First-principles data

We ran hybrid DFT (HSE06) on CaZrGe₂O₇ [C2] and found that its high-frequency dielectric constant ε_∞ is 3.25, its index of refraction (n) is 1.80, its optical anisotropy Δn is 0.030, its normal-incidence reflectance below the band gap is 0.082 and its electronic polarizability is 15.1 Å³ per formula unit.

We ran hybrid DFT (HSE06) on La₂Cu₂O₂TeSe [P4mm] and found that its high-frequency dielectric constant ε_∞ is 6.86, its index of refraction (n) is 2.62, its optical anisotropy Δn is 0.184, its normal-incidence reflectance below the band gap is 0.200 and its electronic polarizability is 24.4 Å³ per formula unit.

When BiSb7Te12 [C2/m] is calculated with r2SCAN and r2SCAN+rVV10, the high-frequency dielectric constant ε_∞ is 35.6, the ε_0 − ε_∞ is 103, the index of refraction (n) is 5.97, the optical anisotropy Δn is 1.500, the normal-incidence reflectance below the band gap is 0.508 and the electronic polarizability is 146 Å³ per formula unit.

We ran hybrid DFT (HSE06) on InVSbO6 [C2/c] and found that its high-frequency dielectric constant ε_∞ is 4.59, its index of refraction (n) is 2.14, its optical anisotropy Δn is 0.258, its normal-incidence reflectance below the band gap is 0.132 and its electronic polarizability is 13.5 Å³ per formula unit.

We ran hybrid DFT (HSE06) on Ca5SnTe6 [C2/m] and found that its high-frequency dielectric constant ε_∞ is 7.08, its index of refraction (n) is 2.66, its optical anisotropy Δn is 0.008, its normal-incidence reflectance below the band gap is 0.206 and its electronic polarizability is 61.6 Å³ per formula unit.

When the bismuth indium telluride BiIn₂Te₄ [P4/nnc] is calculated with hybrid DFT (HSE06), the high-frequency dielectric constant ε_∞ is 10.2, the index of refraction (n) is 3.19, the optical anisotropy Δn is 0.113, the normal-incidence reflectance below the band gap is 0.273 and the electronic polarizability is 45.4 Å³ per formula unit.

We ran r2SCAN+U and HSE06 on the magnesium cobalt oxide Mg₆CoO₈ [Fm-3m] and found that its high-frequency dielectric constant ε_∞ is 3.50, its ε_0 − ε_∞ is 5.02, its index of refraction (n) is 1.87, its optical anisotropy Δn is 0.000, its normal-incidence reflectance below the band gap is 0.092 and its electronic polarizability is 15.7 Å³ per formula unit.

When the barium zinc fluoride Ba₂ZnF₈ [C2/m] is calculated with hybrid DFT (HSE06), the high-frequency dielectric constant ε_∞ is 3.26, the index of refraction (n) is 1.80, the optical anisotropy Δn is 0.464, the normal-incidence reflectance below the band gap is 0.082 and the electronic polarizability is 16.6 Å³ per formula unit.

We ran DFT (r2SCAN) on the barium platinum zirconium oxide Ba₂PtZrO₆ [Fm-3m] and found that its high-frequency dielectric constant ε_∞ is 5.53, its ε_0 − ε_∞ is 14.2, its index of refraction (n) is 2.35, its optical anisotropy Δn is 0.000, its normal-incidence reflectance below the band gap is 0.162 and its electronic polarizability is 19.9 Å³ per formula unit.

We ran r2SCAN+rVV10 and HSE06 on AgMn2InSe4 [I-42m] and found that its high-frequency dielectric constant ε_∞ is 6.07, its ε_0 − ε_∞ is 2.67, its index of refraction (n) is 2.46, its optical anisotropy Δn is 0.005, its normal-incidence reflectance below the band gap is 0.179 and its electronic polarizability is 31.2 Å³ per formula unit.

When the calcium zinc arsenide CaZn₂As₂ [P-3m1] is calculated with hybrid DFT (HSE06), the high-frequency dielectric constant ε_∞ is 10.2, the index of refraction (n) is 3.19, the optical anisotropy Δn is 0.081, the normal-incidence reflectance below the band gap is 0.273 and the electronic polarizability is 18.7 Å³ per formula unit.

We ran DFT (r2SCAN) on Na2CaP2O7 [P-1] and found that its high-frequency dielectric constant ε_∞ is 2.39, its ε_0 − ε_∞ is 4.33, its index of refraction (n) is 1.55, its optical anisotropy Δn is 0.022, its normal-incidence reflectance below the band gap is 0.046 and its electronic polarizability is 11.9 Å³ per formula unit.

We ran r2SCAN+U and HSE06 on GaCrSbO6 [P42nm] and found that its high-frequency dielectric constant ε_∞ is 5.19, its ε_0 − ε_∞ is 15.3, its index of refraction (n) is 2.28, its optical anisotropy Δn is 0.066, its normal-incidence reflectance below the band gap is 0.152 and its electronic polarizability is 12.9 Å³ per formula unit.

We ran hybrid DFT (HSE06) on ε-In₂S₃ and found that its high-frequency dielectric constant ε_∞ is 7.48, its index of refraction (n) is 2.73, its optical anisotropy Δn is 0.023, its normal-incidence reflectance below the band gap is 0.216 and its electronic polarizability is 18.2 Å³ per formula unit. In experiments on In2S3 (β, I41/amd), the electronic permittivity is 6.5 (300 K, n-type). In experiments on In2S3 (γ, P-3m1), the refractive index is 3.06 (300 K, As-doped).

When MnSc₂Se₂S₂ [Cm] is calculated with r2SCAN and PBEsol+U, the high-frequency dielectric constant ε_∞ is 9.09, the ε_0 − ε_∞ is 11.0, the index of refraction (n) is 3.02, the optical anisotropy Δn is 0.254, the normal-incidence reflectance below the band gap is 0.252 and the electronic polarizability is 26.3 Å³ per formula unit.

When the rubidium scandium chromium oxide RbScCr₂O₈ [C2/m] is calculated with hybrid DFT (HSE06), the high-frequency dielectric constant ε_∞ is 3.03, the index of refraction (n) is 1.74, the optical anisotropy Δn is 0.125, the normal-incidence reflectance below the band gap is 0.073 and the electronic polarizability is 19.7 Å³ per formula unit.

We ran r2SCAN and r2SCAN+rVV10 on the barium tin sulfide BaSn₂S₄ [Pnma] (remark: has imaginary modes) and found that its high-frequency dielectric constant ε_∞ is 5.53, its index of refraction (n) is 2.35, its optical anisotropy Δn is 0.260, its normal-incidence reflectance below the band gap is 0.163, its electronic polarizability is 31.5 Å³ per formula unit and its maximum polar-mode LO frequency ω_LO is 376 cm⁻¹.

We ran r2SCAN and r2SCAN+rVV10 on HfP₂Se₆ [R3] and found that its high-frequency dielectric constant ε_∞ is 7.21, its ε_0 − ε_∞ is 2.65, its index of refraction (n) is 2.69, its optical anisotropy Δn is 0.573, its normal-incidence reflectance below the band gap is 0.209 and its electronic polarizability is 38.9 Å³ per formula unit.

When BaDy2PdO5 [P4/mbm] is calculated with hybrid DFT (HSE06), the high-frequency dielectric constant ε_∞ is 4.68, the index of refraction (n) is 2.16, the optical anisotropy Δn is 0.105, the normal-incidence reflectance below the band gap is 0.135 and the electronic polarizability is 16.3 Å³ per formula unit.

When Li5AlO4 [Pmmn] is calculated with hybrid DFT (HSE06), the high-frequency dielectric constant ε_∞ is 2.60, the index of refraction (n) is 1.61, the optical anisotropy Δn is 0.027, the normal-incidence reflectance below the band gap is 0.055 and the electronic polarizability is 7.63 Å³ per formula unit.

When Zn(AsF6)2 [P-1] is calculated with r2SCAN and r2SCAN+rVV10, the high-frequency dielectric constant ε_∞ is 2.18, the ε_0 − ε_∞ is 2.51, the index of refraction (n) is 1.48, the optical anisotropy Δn is 0.012, the normal-incidence reflectance below the band gap is 0.037 and the electronic polarizability is 11.9 Å³ per formula unit.

We ran DFT (r2SCAN) on Sm₂O₂S [P-3m1] and found that its high-frequency dielectric constant ε_∞ is 4.85, its ε_0 − ε_∞ is 8.46, its index of refraction (n) is 2.20, its optical anisotropy Δn is 0.005, its normal-incidence reflectance below the band gap is 0.141 and its electronic polarizability is 11.9 Å³ per formula unit.

We ran hybrid DFT (HSE06) on Rb4CaBr6 [R-3c] and found that its high-frequency dielectric constant ε_∞ is 2.62, its index of refraction (n) is 1.62, its optical anisotropy Δn is 0.002, its normal-incidence reflectance below the band gap is 0.056 and its electronic polarizability is 33.7 Å³ per formula unit.

We ran hybrid DFT (HSE06) on CdC₁₀N₂H₈I₂ [Cmmm] and found that its high-frequency dielectric constant ε_∞ is 3.35, its index of refraction (n) is 1.83, its optical anisotropy Δn is 0.239, its normal-incidence reflectance below the band gap is 0.086 and its electronic polarizability is 33.3 Å³ per formula unit.